With LAK on r2SCAN geometries, we obtain for an O atom (bonded to 1 In, 1 Ga and 1 Zn; 2.95 Å from the defect) at interstitial H (charge -1; as H on metal; nearest metals Zn at 1.7 Å, In at 2.1 Å, Zn at 2.9 Å, In at 2.9 Å and Ga at 3.3 Å) in low-density amorphous InGaZnO4 (4.75 g/cm³) (remark: such values missed their lab check; a learned potential made the glass; usually not the lowest form at this charge) a ¹⁷O quadrupolar coupling constant C_Q of 4.28 MHz.